At the r2SCAN level, NiPd7Cu4 (space group P-1, #2) shows a field gradient Vzz (Ni) of -3.07 ×10²¹ V/m², a field gradient's asymmetry (Ni) of 0.93, a quadrupole coupling size (Ni) of 12.0 MHz and a highest NQR line (Ni) of 6.83 MHz.
According to r2SCAN, TmRhB4 (space group Pbam, #55) has a states at the Fermi level of 0.22 per eV per atom.
According to r2SCAN, PuTaO6 (space group C2/m, #12) has a volume of 14.6 Å³/atom.
According to r2SCAN, ScIr2Sn2 (space group Pmmn, #59) has a states at the Fermi level of 0.27 per eV per atom.
According to r2SCAN+rVV10, RbK3In2Br6 (space group C2/m, #12) has an electrons per atom (filled shells, In 5p) of 0.8, an electrons per atom (filled shells, Br 4p) of 5.6 and a band centre from the valence band top (filled shells, Br 4p) of -1.89 eV.
According to r2SCAN, MnAu3 (space group I4/mmm, #139) has a bulk modulus of 139 GPa.
At the r2SCAN level, Sc4RuIr2Sn (space group R-3m, #166) shows a resistivity times mean free path along worst axis of 22.8 ×10⁻¹⁶ Ω m².
At the r2SCAN level, Sc4MgCu3 (space group Pmmm, #47) shows an interband ε2 (3 eV) of 9.1 and an interband ε2 (5 eV) of 8.4.
At the r2SCAN+rVV10 level, C14H8BrFe2NO6S2 (space group P-1, #2) shows a mean Bader basin volume (Br) of 36.1 Å³.
At the r2SCAN level, AuSnSe2 (space group R-3m) shows an interband ε2 (0.5 eV) of 3.8, an interband ε2 (0.75 eV) of 3.2, an interband ε2 (1 eV) of 12, an interband ε2 (1.25 eV) of 22, an interband ε2 (1.5 eV) of 20 and an interband ε2 (2 eV) of 13.
At the r2SCAN+rVV10 level, C9H19O5P (space group P-1, #2) shows a mean Bader charge (C) of 0.00 e, a mean Bader charge (H) of 0.18 e, a mean Bader charge (P) of 3.20 e and a mean Bader charge (O) of -1.33 e.
According to r2SCAN+rVV10, Cs2RbBr3 (space group P-3m1, #164) has a volume of 44.6 Å³/atom.
At the r2SCAN level, K3U2HfS6 (space group C2/m, #12) shows an electrons per atom (filled shells, K 3p) of 6.0, a band centre from the Fermi level (filled shells, K 3p) of -15.58 eV, an electrons per atom (filled shells, U 6d) of 2.2, an electrons per atom (filled shells, U 5f) of 3.1, a band centre from the Fermi level (filled shells, U 5f) of -0.90 eV and an electrons per atom (filled shells, Hf 5d) of 2.7.
According to r2SCAN, Sc5Fe2Ag (space group I4/mcm, #140) has a resistivity times mean free path along worst axis of 31.3 ×10⁻¹⁶ Ω m² and a spin polarisation of current of 24 %.
According to r2SCAN+rVV10, C2H20CdN6O12S2 (space group P-1, #2) has a hole mass (at 20° from the normal to the bc plane) of 2.7 m_e and a hole mass (at 18° from b) of 12 m_e.
At the r2SCAN level, Ba3Au2Zn4 (space group C2/m) shows a plasma frequency of 4.25 eV, a rms Fermi velocity of 5.78 ×10⁵ m/s, a resistivity times mean free path of 17.2 ×10⁻¹⁶ Ω m², a lowest plasma frequency of 3.76 eV, a highest plasma frequency of 4.57 eV and a resistivity times mean free path along best axis of 16.4 ×10⁻¹⁶ Ω m².
According to r2SCAN, RuPd3As2 (space group Ibam, #72) has a quadrupole coupling size (As) of 104 MHz and a highest NQR line (As) of 56.3 MHz.
According to r2SCAN, IrPd5Zn6 (space group Cmmm, #65) has a states at Fermi level with spin-orbit coupling of 0.28 per eV per atom.
At the r2SCAN level, Ti3CAsN (space group P-3m1, #164) shows a mean Bader charge (Ti) of 1.65 e, a mean Bader charge (C) of -1.93 e, a mean Bader charge (As) of -1.17 e and a mean Bader charge (N) of -1.86 e.
At the r2SCAN+rVV10 level, Fr2CoMnS4 (space group Fddd) shows a quadrupole coupling size (S) of 8.73 MHz and a highest NQR line (S) of 4.66 MHz.
According to r2SCAN, ZrTiGa (space group P4/nmm, #129) (remark: metallic, and in good metals electrons carry most of the heat) has a bulk over shear modulus of 1.76, a longitudinal sound speed of 5.81 km/s, a transverse sound speed of 3.31 km/s, a mean sound speed of 3.68 km/s, a Debye temperature of 412 K and a minimum lattice thermal conductivity of 0.98 W/(m K).
At the HSE06 level, MgGaON (space group Pca21, #29) shows a calculated band gap of 3.43 eV.
At the r2SCAN level, TiIr6Zn5 (space group Cmmm) shows an interband ε2 (0.5 eV) of 60, an interband ε2 (0.75 eV) of 32, an interband ε2 (1 eV) of 16, an interband ε2 (1.25 eV) of 13, an interband ε2 (1.5 eV) of 12 and an interband ε2 (2 eV) of 15.
According to r2SCAN, SrRu2Ge2B (space group P4/mmm, #123) has a mean interband ε2 from 800 to 2500 nm of 17.